DFT results

| Compound | System | Method | Remark | E_a from the adsorbed reactant [eV] |
|---|---|---|---|---|
| Ir(acac)2* → Ir(acac)* + acac* on Ir(111) | acac: acetylacetonate | RPBE//rev-vdW-DF2 | the barrier may be too low, as DFT didn't follow the whole path; DFT didn't follow the whole path; the saddle is mainly another motion than the bond's breaking | 0.54 |